Simulation summary

Compound  Space group  Case  Functional  Remark  Result
OH-terminated amorphous HfO$_{2}$ (6.7 OH nm⁻²)  -  reaction O-H* + BuCCH → O-(BuCCH·H)* (BuCCH = 1-hexyne), simulation cell cross-section 1.19 nm²  ωB97M-V//r2SCAN+rVV10  r2SCAN+rVV10 missed its lab check on barriers; a lower path may exist; one patch of a glass that a learned potential made  E$_{TS}$ − E$_{IS}$, with the adsorbed state as initial state (IS) 1.86 eV; ΔE‡ relative to the separated reactants 0.82 eV
gaseous Si(NH3)  -  name: amminesilicon  PBE0-D3(BJ)//ωB97X-D3(BJ)  not checked against measurements  vertical IP 6.59 eV; adiabatic ionization potential 6.52 eV; EA_ad (anion is a loosely bound fragment complex) 0.59 eV; VDE of the anion (dissociated into weakly bound fragments) 1.65 eV
amorphous In-Ga mixed oxide with a molar In-to-Ga ratio of 1:5  -  Ga atom (bonded to 4 O; to 5 O without the defect; 2.48 Å from the defect) at interstitial H (charge -1; as H on metal; nearest metals Ga at 1.5 Å, Ga at 2.5 Å, In at 2.5 Å, Ga at 3.0 Å and Ga at 3.2 Å)  LAK on r2SCAN geometries  such values missed their lab check; a learned potential made the glass; usually not the lowest form at this charge; includes a lasting rearrangement of the glass  ⁷¹Ga quadrupolar coupling constant C_Q 15.8 MHz
methylated amorphous SiO2 (a model of SiOCH), with 2.8 Si-CH3 and 1.4 OH per nm²  -  reaction O-H* + Hf(NMe2)4 → O-Hf(NMe2)3* + HNMe2 (Hf(NMe2)4 = tetrakis(dimethylamido)hafnium) at a full inhibitor layer of acetic acid (bound by AcOH + OH* → C2H3O2* + H2O; 0.7 per nm²), 1.45 nm² cell  rev-vdW-DF2//r2SCAN+rVV10  not checked against measurements; one patch of a glass that a learned potential made; the slab may have a lower form  reaction energy from the separated reactants to the adsorbed products -1.33 eV; net reaction energy with reactants and products at infinite separation -0.70 eV
surface reaction cyclo[CH$_{2}$CHCHCHCHCH](ads) → C$_{6}$H$_{6}$(ads) + H(ads) on Cu(111)  -  -  harmonic transition-state theory on rev-vdW-DF2  this method missed its lab check on barriers  log10(k$_{f}$/s⁻¹) at 200 °C 9.1; log10(k$_{f}$/s⁻¹) at 300 °C 10.0; log10(k$_{f}$/s⁻¹) at 400 °C 10.7; log10 of the reverse rate constant in s⁻¹ at 300 °C, per site at unit coverages 3.6
gaseous GeHF3⁺  -  doublet, cation of: trifluorogermane  ωB97X-D3(BJ)  -  interatomic distance d(Ge-H) 2.002 Å; Ge–F distance (center to ligand) 1.662 Å; bond angle ∠(F–Ge–F) 119 °; min ∠F-Ge-H 95 °; widest angle at germanium between Ge–F and Ge–H bonds 96 °
Ge(OH)$_{3}$-SiH$_{3}$ + HO$_{2}$⁻ reaction in aqueous solution (Ge–Si bond oxidation, SiGe cluster model)  -  3 additional explicit water molecules, 1 M etchant, stepwise oxidation  PBE0-D3(BJ)/SMD//B3LYP-D4  this method missed its lab check  Gibbs energy of the third intermediate relative to the separated reactants (with the bond broken and nothing in its place, 25 °C) -23.1 kJ/mol; G$_{rel}$ of TS4 (Si-O scission, H transfer, T = 25 °C, isolated reactants as zero) -20.1 kJ mol⁻¹; Gibbs energy of the fourth intermediate relative to the separated reactants (with the bond broken and nothing in its place, 25 °C) -60.5 kJ/mol; Gibbs energy of the fifth transition state relative to the separated reactants (Ge-O forms, O-O breaks and 2 H transfers, 25 °C) 8.2 kJ/mol; G$_{rel}$ of the product complex (25 °C, reference: infinitely separated reactants) -432.4 kJ mol⁻¹
H interstitial in amorphous In$_{2}$O$_{3}$  -  simulation cell of 180 atoms, sample ID 4  HSE06  a learned potential made the glass; not checked against measurements; the RPA puts such levels lower in energy  E$_{CBM}$ − ε(+1/-1) for the lowest-energy site at each q (hydride only at q = -1) -1.18 eV
OH-terminated amorphous Al$_{2}$O$_{3}$ (7.2 OH nm⁻²)  -  reaction MoF6 → MoF5* + F* at a full inhibitor layer of butylphosphonic acid (bound by BuPO3H2 + OH* → PC4H10O3* + H2O; 5.4 per nm²), cell footprint 1.11 nm², gas pressure set to 10 Pa  transition-state theory on r2SCAN+rVV10  not checked against measurements; from a constrained structure, not a true saddle; one patch of a glass that a learned potential made; the final products' energy is unknown; the reference layer relaxed to a lower form; the slab has a lower form; with estimated vibrations  log10(r$_{net}$ / s⁻¹) per site at 250 °C, competing reactions neglected -50.6; log10(r$_{net}$ / s⁻¹) per site at 400 °C, competing reactions neglected -39.6; log10(r$_{net}$ / s⁻¹) per site at 550 °C, competing reactions neglected -32.5
gas-phase dissociation Si(NMe2)(OH) → Si(OH) + NMe2  -  -  B2GP-PLYP-D3(BJ)//ωB97X-D3(BJ)  not checked against measurements  ΔE$_{diss}$(0 K) 4.01 eV
β-Si$_{3}$N$_{4}$(0001) (NH$_{2}$: 6.0 nm⁻², NH: 6.0 nm⁻²)  -  band of the N-H stretch of hydrogen-bonded NH bonded to two Si (mixed with the N-H stretch of weakly hydrogen-bonded NH bonded to two Si; one mode per cell) at the reacting site after the step Mo(CO)6 → Mo(CO)5* + CO, supercell cross-section 1.5 nm²  rev-vdW-DF2  such values missed their lab check in r2SCAN+rVV10; the product may have lower forms  vibrational frequency in the harmonic approximation 3326 cm^-1
gaseous GeMe3(OAc)  -  name: (acetato)trimethylgermane  B2GP-PLYP-D3(BJ)//ωB97X-D3(BJ)  not checked against measurements  vertical IP 9.94 eV; adiabatic ionization potential 8.81 eV
amorphous InGaZnO4 of low density (5.24 g/cm³)  -  O atom (bonded to 1 In, 2 Ga and 1 Zn; 3.37 Å from the defect) at interstitial H (charge +1; as a hydroxyl; nearest metals Ga at 2.5 Å, Zn at 2.5 Å, Zn at 2.9 Å, In at 3.1 Å and In at 3.4 Å)  HSE06 on r2SCAN geometries  such values missed their lab check; a learned potential made the glass  C_Q(¹⁷O) 0.21 MHz
hydroxylated monoclinic ZrO$_{2}$($\bar{1}$11) facet bearing 4.5 bridging OH groups per square nanometer  -  reaction O-H* + Hf(NMe2)4 → O-Hf(NMe2)3* + HNMe2 (Hf(NMe2)4 = tetrakis(dimethylamido)hafnium) at a full inhibitor layer of trimethoxy(propyl)silane (bound by Si(nPr)(OMe)3 + H* → SiC5H13O2* + CH4O; 2.3 per nm²), cell footprint 1.33 nm², gas pressure set to 10 Pa  transition-state theory on rev-vdW-DF2//r2SCAN+rVV10  not checked against measurements; from a constrained structure, not a true saddle; the final products' energy is unknown; with estimated vibrations  log10(r$_{net}$ / s⁻¹) per site at 150 °C, competing reactions neglected -50.0; log10(r$_{net}$ / s⁻¹) per site at 250 °C, competing reactions neglected -42.0; log10(r$_{net}$ / s⁻¹) per site at 350 °C, competing reactions neglected -36.6
Ba-doped m-ZrO$_{2}$ (P21/c), 3.12 cat% Ba, with 1.56% compensating O vacancies  -  in-plane cell vectors of the polar phase's (111) plane scaled by +2% biaxial strain, own orientation of lowest energy, one special quasi-random Zr$_{31}$BaO$_{63}$ cell  r2SCAN  not checked against measurements  energy difference from the polar Pca2_1 film, E − E$_{film}$(Pca2_1) -11.6 meV per formula unit
gas-phase dissociation SbO(OH)2⁺ (rearranged) → SbO(OH) + OH⁺  -  -  ωB97M-V//ωB97X-D3(BJ)  not checked against measurements  dissociation energy at 0 K 5.72 eV
W(CH) adsorbed on the W(110) surface  -  -  RPBE//rev-vdW-DF2  the same calculation in rev-vdW-DF2 missed its lab check  ΔE$_{f}$ (vs. W(s), CH$_{4}$(g), H$_{2}$(g)) 1.85 eV
TiCl$_{2}$(NCO) + Cl⁺ + 2e⁻ channel in the electron ionization of gas-phase TiCl$_{3}$(NCO)  -  -  ωB97M-V//ωB97X-D3(BJ)  not checked against measurements  thermodynamic threshold (T = 0 K) 16.66 eV
(100) 180° DW in the tetragonal phase of BaTiO$_{3}$  -  at -3% biaxial strain perpendicular to the polar axis  r2SCAN  not checked against measurements  domain-wall energy 43.7 mJ/m²; ΔE‡ for a one-step displacement of the whole domain wall, per wall area 260.0 mJ/m²; polarization change across the domain wall 120.5 μC/cm2
scandium platinum silicide Sc$_{2}$Pt$_{3}$Si$_{2}$  Pbam  r²SCAN meta-GGA geometry, axes labelled b, a, c from longest to shortest  r2SCAN + spin-orbit coupling  -  specific Sharvin conductance, (111) plane 0.159 ×10¹⁵ S/m²
vapor-phase elimination of atomic H from CH$_{3}$F to give CH$_{2}$F  -  -  ωB97M-V//ωB97X-D3(BJ)  not checked against measurements  ΔE$_{diss}$(0 K) 4.27 eV
NH adlayer on Si-terminated CoSi$_{2}$(111)  -  cell cross-section 1.12 nm^2  rev-vdW-DF2  not checked against measurements; the surface itself rearranges; at best metastable in rev-vdW-DF2; lies above a mixture of thinner and denser layers in rev-vdW-DF2  E$_{form}$ per adsorbate (mean, 13.5 nm⁻², reference states NH$_{3}$(g), H$_{2}$(g)) 0.14 eV
gaseous AlOCl⁻  -  doublet, anion of: chlorooxoaluminium  ωB97X-D3(BJ)  -  interatomic distance d(Al-O) 1.634 Å; interatomic distance d(Al-Cl) 2.225 Å; Cl–Al–O valence angle 127 °
polar o-Hf$_{0.5}$Zr$_{0.5}$O$_{2}$ co-doped with cation-site Ga (3.12%) and anion-site F (1.56%)  -  mechanically free, single SQS configuration Zr$_{16}$Hf$_{15}$GaO$_{63}$F, uniform polarization flip, spacer layers turn polar and polar layers turn into spacers  r2SCAN  the same calculation in r2SCAN+rVV10 missed its lab check; another path to the same state is lower; real films switch at far lower fields  intrinsic switching field from the maximum slope of the energy path, forward 12.7 MV/cm; intrinsic coercive field from the maximum slope of the switching path, backward 11.4 MV/cm